Simulation summary

Within r2SCAN, InAlP2 (P-4m2) is found to have a shear modulus of 42 GPa and an elastic modulus of 107 GPa.